{"formula": "In replacing Hf near the interface of an amorphous HfO2 layer on amorphous InGaZn4O7", "case": "1.1 Å into the amorphous HfO2 from interface 2, at a site bonded to 6 O", "xc": "DFT-HSE06", "remark": "one site in one model; involves a charge at which the stack's own anions bond to each other; not converged with the cell's size; this method missed its lab check", "transition level above valence band of amorphous InGaZn4O7 (+1/-1) [eV]": 1.42, "transition level below conduction band of amorphous InGaZn4O7 (+1/-1) [eV]": 1.05, "transition level above valence band of amorphous HfO2 (+1/-1) [eV]": 1.41, "transition level below conduction band of amorphous HfO2 (+1/-1) [eV]": 4.15}
{"formula": "N replacing O near the interface of an amorphous Al2O3 layer on amorphous InGaZn4O7", "case": "1.0 Å into the amorphous InGaZn4O7 from interface 1, at a site bonded to 1 Al + 2 Ga + 1 Zn", "xc": "TASK", "remark": "one site in one model; the glass itself may hold the carrier; includes a wider rearrangement of the stack; the same calculation in HSE06 missed its lab check", "transition level above valence band of amorphous InGaZn4O7 (+2/-1) [eV]": 0.30}